Computed values

- 4H-CSi, defect pair of a magnesium-on-silicon substitution and a carbon-on-silicon antisite, 4H polytype, charge +1, spin 3/2, on the hexagonal site of Si and the quasi-cubic site of Si, about Cs symmetry, nucleus: Si with 4 C at 1.85 to 1.89 Å, 4.48 Å from the atom with the most spin, mean of 2 alike: r2SCAN on HSE06 geometries (remark: the isotropic part lacks core polarization) ²⁹Si a$_{iso}$ 9.02 MHz, ²⁹Si dipolar hyperfine coupling T (A∥ = a$_{iso}$ + 2T) -0.66 MHz
- beta-Si3N4 (P63/m), interstitial Rh, charge +1, spin 1, about S6 symmetry, nucleus: Si with 4 N at 1.72 to 1.76 Å, 3.47 Å from the atom with the most spin, mean of 6 alike: HSE06 (remark: the isotropic part lacks core polarization) ²⁹Si a$_{iso}$ 1.63 MHz, ²⁹Si dipolar hyperfine coupling T (A∥ = a$_{iso}$ + 2T) -0.31 MHz